Within PBEsol, Sn$_3$Si$_3$CGe$_5$ (P3m1, No. 156) is found to have a lattice parameter a of 3.988 Å and a lattice constant c of 19.77 Å. TiWAl$_6$ (P4/mmm, No. 123) was studied in PET-OMat-S (machine-learned potential), where its volume per atom equals 15.4 Å³ per atom. Within LDA, alpha-tin monoxide (remark: doubtful: it includes the strain energy of another functional's geometry) is found to have an enthalpy of formation of -1.38 eV atom⁻¹. Experiment gives it a formation enthalpy of -280.7 kJ/mol, or -1.455 eV/atom (298 K). MgCoO$_2$ (Pmn2$_1$, No. 31) was studied in rigid-ion Morse (force field) (remark: not the ground state), where its volume per atom equals 12.0 Å³ per atom. A sheet of BN (P-6m2) (3 layers) was studied in PBE0@PBE, where its EA equals 0.52 eV. In experiments on BN (cubic, F-43m), the electron affinity is -0.3 eV. the NiAs-type chromium monotelluride(10-10) surface (P6$_3$/mmc, No. 194) (7.0 Å thick) was studied in revPBE, where its work function equals 4.22 eV. Mo (R-3m) was studied in PBE, where its lattice parameter a equals 4.473 Å, its lattice constant c equals 2.738 Å, its mass per unit volume equals 10.08 g cm⁻³, its average nearest-neighbor distance equals 2.738 Å and its average distance d$_{avg}$ from Mo to the 8 nearest atoms equals 2.739 Å. In the lab, Mo (Im-3m) shows a density of 10220 kg/m³ (>99% pure). Within HSE06, Y$_2$O$_3$ (yttrium oxide) (R-3c, No. 167) is found to have a calculated largest E$_g$ near the Fermi energy of 6.037 eV and a calculated electronic gap between occupied and empty levels of 6.037 eV. Experiment gives Y2O3 (Ia-3) a band gap of 5.5 eV. Within PBE, a tin atom occupying an indium lattice site (site 1 of 6) in In$_6$PAs$_3$Sb$_2$ (P3m1, No. 156) (site fraction 1/18) (remark: doubtful) is found to have a ΔE$_{sub}$ of 0.48 eV. Within PBE+D3(BJ), a sheet of MoReSe4 (Cm) (2 layers) is found to have a cleavage energy of 0.61 J/m². Within LDA, the B3 aluminum phosphide(110) surface (11.7 Å thick) is found to have an EA of 4.82 eV. Within PBE, the (001) surface of FeAsS (P21/c) (10.7 Å film) (remark: doubtful) is found to have a γ$_{surf}$ of 1.06 J/m². the BaAg$_2$SnS$_4$(001) surface (I222, No. 23) (12.5 Å thick) was studied in WC (remark: doubtful: it includes the strain energy of another functional's geometry), where its γ$_{surf}$ equals 0.33 J/m². A nanosheet of NbSTe (R3m, No. 160) (1-layer slab) was studied in rSCAN, where its electronic DOS in a window of about ±0.2 eV centered on the Fermi energy equals 1.095 states/eV per atom. P substituting for C in a sheet of C (2.08% P) was studied in PBE (remark: doubtful), where its work function equals 4.24 eV. A tin atom occupying an indium lattice site (next to 6 Sb) in InSb (indium antimonide) (Cmcm, No. 63) (site fraction 1/12) was studied in r2SCAN+SOC, where its electronic DOS in a window of about ±0.4 eV centered on the Fermi energy equals 0.376 states/eV per atom.